Computed values

Calculations on Mn_i at the core of the undissociated screw dislocation in Si (elemental silicon) (#227) (Burgers vector 1/2⟨110⟩, line along ⟨110⟩, core structure: glide set, reconstructed with a double period, one defect per 15.4 Å of line) with HSE06 on r2SCAN geometries (remark: not checked against measurements) yield a stable q (core site, EF − EV = Eg/2) of 1 e, a ground-state charge of the defect in bulk material away from the dislocation, EF at the middle of the band gap of 1 e, a core-site defect level (+1/0) above bulk Ev of 0.87 eV, a bulk defect level (+2/+1) above Ev of 0.40 eV and a bulk defect level (+1/0) above Ev of 0.99 eV.
Calculations on B on Si's site next to N on O's site in Si2N2O (Cmc21) (charge 0, spin 1, about C1 symmetry, nucleus: N with 3 Si at 1.71 to 1.73 Å, 2.79 Å from the atom with the most spin) with r2SCAN on HSE06 geometries yield a ¹⁴N nuclear quadrupole coupling constant of -2.03 MHz and a spin density integrated over the atom's Voronoi cell of 0.045 electrons.
With DD-PBE0 on HSE06 geometries, we obtain for Ti substituting for In adjacent to Mg substituting for In (TiIn–MgIn) in bixbyite indium sesquioxide (charge +1, spin 1/2, on the In site with 6 O at a mean 2.18 Å and the In site with 6 O at a mean 2.19 Å, about C1 symmetry, nucleus: O with 1 Ti at 1.93 Å and 3 In at 2.32 to 2.48 Å, 2.25 Å from the atom with the most spin) (remark: a lower, rearranged state exists) a Fermi contact hyperfine coupling a_iso of ¹⁷O of -48.2 MHz, a ¹⁷O dipolar hyperfine coupling T (A∥ = a_iso + 2T) of -49.9 MHz, a CQ(¹⁷O) of -3.96 MHz and a spin density integrated over the atom's Voronoi cell of 0.307 electrons.
With DFT-r2SCAN, we obtain for a Ga atom (neighbours O at 1.83, 1.87 and 1.92 Å; H at 1.65 Å; nearest metal Ga at 3.09 Å; 1.62 Å from the defect) at an O vacancy holding one H (charge -1; as H on metal; the missing O was bonded to 2 Ga and 2 Zn; nearest metals Ga at 1.6 Å, Ga at 2.1 Å, Zn at 2.4 Å, Zn at 3.3 Å and Zn at 3.4 Å) in a-GaZnO (Ga:Zn = 2:1) (remark: not checked against measurements; a learned potential made the glass; metals trap two of the electrons; includes a lasting rearrangement of the glass; without the cell's charged background, about 0.2 eV higher per unit of positive charge; with the core hole its sign may differ) an initial-state ΔBE(Ga 1s) vs. the Ga mean in the defect-free film of 0.21 eV and an initial-state Ga 1s core-level binding energy shift relative to the same atom in the defect-free structure of 0.08 eV.